DFT results

Mg_6 on tetragonal W<sub>2</sub>N (β-Mo<sub>2</sub>N type), clean (001) surface, minimum-energy configuration found, non-reacted with the surface; PBEsol (remark: the same calculation in r2SCAN+rVV10 missed its lab check; a larger cell may hold a lower, longer shape; the surface is metastable, as it has a lower form); island binding energy per atom with respect to well-separated adatoms (> 0 if bound): 0.28 eV; detachment energy of one atom to an isolated adatom: 0.31 eV; energy per atom relative to the bulk metal: -0.65 eV; per-atom atomisation energy of the adsorbed cluster into gas-phase atoms, leaving the clean slab: 2.37 eV; dissociation energy into adsorbed 4-atom and 2-atom clusters: 0.42 eV; dissociation energy into adsorbed 3-atom and 3-atom clusters: 0.54 eV
pre-reaction complex of the gas-phase ligand exchange Ti(CH<sub>3</sub>)Cl<sub>3</sub> + SiH<sub>3</sub>N(CH<sub>3</sub>)<sub>2</sub> → Ti(N(CH<sub>3</sub>)<sub>2</sub>)(CH<sub>3</sub>)Cl<sub>2</sub> + SiH<sub>3</sub>Cl, multiplicity: singlet; ωB97X-D3(BJ); S − S(separated reactants) at 298 K and 1 bar: -187.2 J/(mol K); sum of Hirshfeld charges on the atoms of the first reactant: -0.12 e